Computed values

Calculations on an O vacancy near the interface of HfO2 on GaN(0001) (3.3 Å into the amorphous HfO2 from interface 1, the Ga face, (0001), of GaN against HfO2, at a site bonded to 4 Hf) with TASK (remark: one site in one model; shallow levels aren't counted; the defect moves or rebonds away from this site; a lower structure may be missing) yield a stable charge state for E_F from E_V to E_C in GaN of 2 e.

With HSE06+D3(BJ), we obtain for interstitially incorporated H close to where an amorphous Al2O3 film meets a single layer of MoS2 (0.4 Å into the monolayer MoS2 from interface 2, bonded to 1 S at charge +1, bonded to 1 S at charge -1) (remark: one site in one model; this method missed its lab check; includes rebonding) an optical charge transition level from 0 to +1 with respect to the VBM of single-layer MoS2, positive upward of 0.67 eV, a relaxation energy after the vertical transition from charge 0 to +1 of 0.94 eV and a mass-weighted distortion ΔQ (+1/0) of 3.6 amu^½ Å.

Calculations on the reaction Mo((CH3)3CN)2(N(CH3)2)2* → Mo((CH3)3CN)2(N(CH3)2)* + N(CH3)2* on Si-terminated tetragonal MoSi2(112) precovered with 2.4 N(CH3)2 per nm² (A = 1.65 nm²) with RPBE//rev-vdW-DF2 (remark: the surface itself rearranges; the layer rearranges into a higher form than its reference, and a lower one may exist; the clean surface was searched harder than the layer; it binds differently on the clean surface) yield a difference in gas-referenced transition-state energy between the covered and clean surfaces (covered − clean) of 2.99 eV.

With HSE, we obtain for a Ca–Nb defect pair (Ca(Hf)–Nb(Hf)) in monoclinic hafnia (charge -2, spin 1/2, about C1 symmetry, nucleus: Hf with 7 O at 2.04 to 2.24 Å, 3.59 Å from the atom with the most spin) (remark: hardly checked against measurements for such a metal; the isotropic part lacks core polarization) a principal component of A(¹⁷⁷Hf) with the smallest absolute value of 4.79 MHz, a principal component of A(¹⁷⁷Hf) with the second-largest magnitude of 5.16 MHz and a largest-magnitude principal value of the ¹⁷⁷Hf hyperfine tensor of 5.72 MHz.